Within HSE06, the (100) surface plane of HfPt2Cu (space group I4/mmm) (film thickness 5.9 Å) is found to have a density of states N(E) averaged over approximately E_F ± 0.2 eV of 0.677 states/eV per atom.

The (010) surface plane of Ir6Zn5Ge (space group Cmmm) (film thickness 6.4 Å) was studied in PBEsol, where its density of states N(E) averaged over approximately E_F ± 0.2 eV equals 0.813 states/eV per atom.

Within r2SCAN, the (110) surface plane of WPd4Au (space group Pmmm) (film thickness 9.1 Å) is found to have a density of states N(E) averaged over approximately E_F ± 0.2 eV of 0.551 states/eV per atom.

A slab cut parallel to the (010) plane of AuAg4Sn (around 9 Å in thickness, indices relative to the ordered structure's axes, outermost Sn exchanged for Ga) was studied in r2SCAN (remark: doubtful), where its density of states N(E) averaged over approximately E_F ± 0.2 eV equals 0.382 states/eV per atom.

Within HISS, the (100) surface plane of IrZn8 (space group I4/mmm) (film thickness 12.2 Å) (remark: doubtful) is found to have a density of states N(E) averaged over approximately E_F ± 0.2 eV of 0.259 states/eV per atom.

The (010) surface plane of Sr5AgO6 (space group C2/m) (film thickness 5.3 Å) was studied in HSE06, where its density of states N(E) averaged over approximately E_F ± 0.2 eV equals 0.250 states/eV per atom.

The (11-20) surface plane of SrPdP (space group P-6m2) (film thickness 8.2 Å) was studied in r2SCAN, where its density of states N(E) averaged over approximately E_F ± 0.2 eV equals 0.646 states/eV per atom.

Within HSE06, the (100) surface of CaZrIr2Al (space group I-4m2) (4.2 Å film) (remark: doubtful) is found to have a density of states N(E) averaged over approximately E_F ± 0.2 eV of 0.536 states/eV per atom.

Within r2SCAN, the (11-20) surface plane of LaZnSi (space group P-6m2) (film thickness 4.2 Å) is found to have a density of states N(E) averaged over approximately E_F ± 0.2 eV of 1.074 states/eV per atom.

The (11-20) surface of Ti2InS (space group R3m) (5.0 Å film) was studied in r2SCAN, where its density of states N(E) averaged over approximately E_F ± 0.2 eV equals 0.522 states/eV per atom.

A sheet of GaAl3N3Sb (space group P3m1) (2 layers) was studied in LDA (remark: doubtful), where its density of states N(E) averaged over approximately E_F ± 0.2 eV equals 0.206 states/eV per atom.

The (010) surface plane of Y2Rh2In (space group Immm) (film thickness 11.6 Å) was studied in r2SCAN+D3(BJ), where its density of states N(E) averaged over approximately E_F ± 0.2 eV equals 0.629 states/eV per atom.

The (10-10) surface plane of Y4Ag2ZnAl (space group R-3m) (film thickness 7.3 Å) was studied in HSE06, where its density of states N(E) averaged over approximately E_F ± 0.2 eV equals 0.714 states/eV per atom.

Within HSE06, a slab cut parallel to the (0001) plane of CoPd (slab thickness ca. 8 Å, Miller indices {111} in the underlying cubic lattice, Ag substitution at the outermost Pd positions) is found to have a density of states N(E) averaged over approximately E_F ± 0.2 eV of 0.312 states/eV per atom, a spin polarization around the Fermi energy of -27.32 % and a maximum site-projected spin moment of 2.060 μB.

The (100) surface plane of Mo2RuNi (space group I4/mmm) (film thickness 7.6 Å) was studied in rMS-RPBEl, where its density of states N(E) averaged over approximately E_F ± 0.2 eV equals 0.864 states/eV per atom.

Within optB88-vdW, the (10-10) surface plane of TaAu5 (space group P-62m) (film thickness 17.1 Å) is found to have a density of states N(E) averaged over approximately E_F ± 0.2 eV of 0.530 states/eV per atom.

The (10-10) surface plane of AuPd2InSn2 (space group P-3m1) (film thickness 4.0 Å) was studied in PBEsol, where its density of states N(E) averaged over approximately E_F ± 0.2 eV equals 0.548 states/eV per atom.

The (11-20) surface of NiPtBi2 (space group P-3m1) (6.4 Å film) was studied in PBEsol (remark: doubtful), where its density of states N(E) averaged over approximately E_F ± 0.2 eV equals 0.675 states/eV per atom.

Within r2SCAN, a slab cut parallel to the (001) plane of MoCoNi2 (~8 Å thick ({0001} of the parent hexagonal lattice), outermost Co replaced by Ag) is found to have a density of states N(E) averaged over approximately E_F ± 0.2 eV of 1.052 states/eV per atom.

Within PBEsol, the (11-20) surface plane of Ag4Al3 (space group R-3m) (film thickness 7.2 Å) is found to have a density of states N(E) averaged over approximately E_F ± 0.2 eV of 0.337 states/eV per atom.

OsTlOCl4 (space group C2/m) was studied in r2SCAN, where its density of states N(E) averaged over approximately E_F ± 0.2 eV equals 0.408 states/eV per atom.

The (100) surface of MgMnSi (space group P4/nmm) (9.5 Å film) was studied in HSE06, where its density of states N(E) averaged over approximately E_F ± 0.2 eV equals 0.280 states/eV per atom and its spin polarization around the Fermi energy equals 6.77 %.

Mg4YCu2 (space group R-3m) was studied in OFR2, where its density of states N(E) averaged over approximately E_F ± 0.2 eV equals 0.340 states/eV per atom.

The (110) surface of Mg5Zn (space group P4/mmm) (11.2 Å film) was studied in r2SCAN, where its density of states N(E) averaged over approximately E_F ± 0.2 eV equals 0.464 states/eV per atom.

Within r2SCAN, the (110) surface plane of TiFe3Al2 (space group P4/mmm) (film thickness 12.2 Å) (remark: doubtful) is found to have a density of states N(E) averaged over approximately E_F ± 0.2 eV of 0.692 states/eV per atom, a spin polarization around the Fermi energy of -31.23 % and a maximum site-projected spin moment of 2.372 μB.

Within r2SCAN, MnGa2S4 (space group R3m) is found to have a density of states N(E) averaged over approximately E_F ± 0.2 eV of 0.187 states/eV per atom, a spin polarization around the Fermi energy of 21.58 % and a maximum site-projected spin moment of 4.176 μB.

Within HSE06, the (100) surface plane of Cu3InSe4 (space group I-42m) (film thickness 11.2 Å) is found to have a density of states N(E) averaged over approximately E_F ± 0.2 eV of 0.379 states/eV per atom.

The (010) surface plane of La2InGe (space group Amm2) (film thickness 4.6 Å) was studied in HSE06 (remark: doubtful), where its density of states N(E) averaged over approximately E_F ± 0.2 eV equals 0.854 states/eV per atom.

The (010) surface plane of Pd5Ag (space group Cmmm) (film thickness 17.6 Å) was studied in r2SCAN (remark: doubtful), where its density of states N(E) averaged over approximately E_F ± 0.2 eV equals 1.343 states/eV per atom.

Within vdW-DF-C09, Sc2PTe2 (space group R-3m) is found to have a density of states N(E) averaged over approximately E_F ± 0.2 eV of 0.500 states/eV per atom.

Within BEEF-vdW, the (110) surface of La3Zn2Al (space group P4/mmm) (5.2 Å film) (remark: doubtful) is found to have a density of states N(E) averaged over approximately E_F ± 0.2 eV of 1.106 states/eV per atom.

Within PBEsol, a (110) film of TiRhAs (about 8 Å thick (on the ordered crystal's own axes), with Bi for the outermost As) is found to have a density of states N(E) averaged over approximately E_F ± 0.2 eV of 0.504 states/eV per atom.